Q: What does rSCAN give for SnHg4Se2Te3 [R3m] (remark: doubtful: it includes the strain energy of another functional's geometry)?
A: The ΔE_f is -0.13 eV/atom.

Q: What does DFT-PBEsol give for RhBaSi [P213]?
A: The ΔE_f is -0.68 eV/atom.

Task: estimate the DFT (r2SCAN) result for Pb3Sn2Se2Te3 [Imm2].
Answer: ΔE_f -0.46 eV/atom

Q: What does DFT (r2SCAN) give for Al5NiCuCo2Ru [Amm2]?
A: The ΔE_f is -0.55 eV/atom.

Q: What does DFT (LDA) give for NiCu [Pmma] (remark: doubtful: it includes the strain energy of another functional's geometry)?
A: The ΔE_f is 0.06 eV/atom.

Q: What does PET-MAD-S 1.6 (machine-learned potential) give for Au3PSe4 [Pmn21]?
A: The ΔE_f is -0.01 eV/atom.

Task: estimate the LAK result for BiKSeTe [R3m].
Answer: ΔE_f -0.75 eV/atom

Q: What does DFT-PBEsol give for Cu2UBa2S5 [C2/m]?
A: The ΔE_f is -1.44 eV/atom.